Simulation summary

Formula; Symmetry; Method; Remark; Energy of mixing from CsSnI3 and CsSnBr3 in the Pm-3m structure [meV/atom]
CsSnIBr₂ perovskite; P4/mmm; revPBE; doubtful: it includes the strain energy of another functional's geometry; 4.292